First-principles data

At the WC level, ordered Zr$_{0.5}$Ti$_{0.5}$N (space group P-6) shows a computed band gap of 0.00 eV.